Calculated properties

Task: estimate the HSE06 result for sodium aluminum selenide (NaAlSe₂) (space group C2/c).
Answer: average nearest-neighbor distance around Se (CN = 2) 2.400 Å

Task: estimate the HSE06+D3 result for silicon diselenide (SiSe₂) (space group P2₁/c).
Answer: average nearest-neighbor distance around Se (CN = 2) 2.277 Å

Task: estimate the r2SCAN+D3(BJ) result for O₄SSe₃Te₄ (space group Cm).
Answer: average nearest-neighbor distance around Se (CN = 2) 2.635 Å and average nearest-neighbor distance around S (CN = 2) 2.502 Å

Task: estimate the r2SCAN result for As₂O₂Se₃Sr₂ (space group C2/m).
Answer: average nearest-neighbor distance around Se (CN = 2) 2.742 Å